DFT results

crystal	symmetry	case	functional	remark	result
monoclinic TaNi<sub>6</sub>Cu<sub>5</sub>	P2/m	-	DFT-r2SCAN	-	shortest interatomic distance 2.454 Å
Mg2TiAu3	P4/mmm	(101) surface, 6.0 Å film	r2SCAN+D3(BJ)-ATM	-	E<sub>vac</sub> − E<sub>F</sub> 3.84 eV
tetragonal SrAuAl<sub>6</sub>	P4/mmm	-	DFT-HSE06	-	volume per atom 20.4 Å³/atom
(100) tetragonal PtPd<sub>3</sub>Ni<sub>4</sub> surface	I4/mmm	slab thickness = 9.4 Å	WC	-	density of states within about 0.2 eV of the Fermi energy 1.659 states/eV per atom; spin polarisation in the vicinity of the Fermi level -66.18 %; highest spin moment of any atom 0.866 μ_B
monoclinic Ru<sub>3</sub>CuNiAl<sub>5</sub>	Pm	-	DFT-PBEsol	-	density of states within about 0.4 eV of the Fermi energy 0.293 states/eV per atom
(001) orthorhombic Ti<sub>2</sub>Sn surface	Cmcm	slab thickness = 4.4 Å	DFT-PBEsol	-	density of states within about 0.2 eV of the Fermi energy 1.512 states/eV per atom
tetragonal AgCuHgGeTe<sub>4</sub>	I-4	neutral antisite Te on the Ge sublattice, 32-atom simulation cell, with respect to the elemental phases	PET-MAD-S 1.6+D3(BJ) (machine-learned potential)	-	E<sub>form</sub> 1.40 eV
MgSnP	-	(10-11) film, about 8 Å thick (on the ordered crystal's own axes), with Pb for the outermost Sn	HSEsol	-	density of states within about 0.2 eV of the Fermi energy 0.413 states/eV per atom
orthorhombic Pd<sub>5</sub>Si	Cmcm	neutral vacant Si site, supercell of 36 atoms	TM	-	density of states within about 0.4 eV of the Fermi energy 0.805 states/eV per atom
tetragonal SrMg<sub>2</sub>In<sub>9</sub>	P4/mmm	Mg-site Li, 1 in every 8 substituted	PET-OMat-S (machine-learned potential)	-	substitution energy E<sub>sub</sub> -0.33 eV
rhombohedral NiCdF<sub>6</sub>	R-3	neutral antisite Cd on the Ni sublattice, 32-atom simulation cell, with respect to the elemental phases	DFT (LDA)	doubtful: the cell isn't fully relaxed	E<sub>form</sub> 2.65 eV
CdHg3ZnTe5	R3m	Bi substituting for Te (site 4 of 5), 1 in 20	DFT-PBEsol	-	substitution energy E<sub>sub</sub> 1.59 eV